Calculated properties

| Formula | Theory | Remark | Thermodynamic threshold (T = 0 K) [eV] |
|---|---|---|---|
| gas-phase dissociative electron attachment e⁻ + BHMe → BH + CH3⁻ | r2SCAN-D4//ωB97X-D3(BJ) | not checked against measurements | 4.04 |
| the gas-phase dissociative electron attachment e⁻ + GaMe2Ph → GaMePh⁻ + CH3 | PBE0-D3(BJ)//ωB97X-D3(BJ) | not checked against measurements | 2.01 |
| gas-phase dissociative ionization e⁻ + ZrF(NMe2) → ZrF + NMe2⁺ + 2 e⁻ | r2SCAN-D4//ωB97X-D3(BJ) | not checked against measurements; a ground state's spin is unsure; the ion is taken intact, though it has a lower isomer | 12.46 |
| gas-phase dissociative electron attachment e⁻ + LaCl2(NMe2) → LaCl(NMe2)⁻ + Cl | PBE0-D3(BJ)//ωB97X-D3(BJ) | not checked against measurements | 4.56 |
| gas-phase ion-pair formation e⁻ + SiMe3(iPr) → SiMe3⁻ + iPr⁺ + e⁻ | B2GP-PLYP-D3(BJ)//ωB97X-D3(BJ) | not checked against measurements | 10.10 |
| dissociative electron ionisation of an isolated RuS3 molecule giving neutral RuS2, S⁺ and 2 outgoing electrons | CCSD(T)//ωB97X-D3(BJ) | not checked against measurements; some of this molecule's thresholds have a large triples correction; a ground state's spin is unsure | 14.34 |
| the gas-phase ion-pair formation e⁻ + TiMeF2 → TiF2⁺ + CH3⁻ + e⁻ | CCSD(T)//ωB97X-D3(BJ) | not checked against measurements | 10.70 |
| gas-phase dissociative ionization e⁻ + SiCl3(OiPr) → SiCl2(OiPr)⁺ + Cl + 2 e⁻ | r2SCAN-D4//ωB97X-D3(BJ) | not checked against measurements | 11.84 |